compound & system & method & remark & isotropic part of the ¹⁷O hyperfine tensor [MHz] & ¹⁷O anisotropic hfi parameter (A∥ − a)/2 [MHz] \\
\hline
m-O2Zr & Nb_{Zr}-Sc_{Zr} associate, charge +1, spin 1/2, about C1 symmetry, nucleus: O with 2 Zr at 2.18 to 2.26 Å and 1 Sc at 2.20 Å, with the most spin & r2SCAN on HSE06 geometries & a lower, rearranged state exists; in a test radical the isotropic part was over 25% off the all-electron value & -83.9 & -108 \\